Computed values

[ωB97M-V//ωB97X-D3(BJ)] the gas-phase dissociation W(vinyl)Cl5⁻ → WCl5 + C2H3⁻ (remark: not checked against measurements; far from the other functionals): 0 K dissociation energy = 4.62 eV
[DFT-r2SCAN] H_i in a-In-Ga-Zn-O (In:Ga:Zn = 3:1:1), model 3 (168 atoms/cell) (remark: a learned potential made the glass; not checked against measurements): ⟨E⟩ over all O sites minus E of the most stable configuration found, charge state +1 = 0.77 eV, standard deviation of the energy over all O sites, charge +1 = 0.39 eV